{"formula": "cadmium gallium oxide (CdGa2O4)", "sg": "I-4", "xc": "MACE-MPA-0 (machine-learned potential)", "elastic constant C44 [GPa]": 39.53, "Poisson's ratio (Hill average)": 0.328, "longitudinal speed of sound in a polycrystal [km/s]": 4.672, "transverse speed of sound in a polycrystal [km/s]": 2.366, "elastic Debye temperature [K]": 319.6}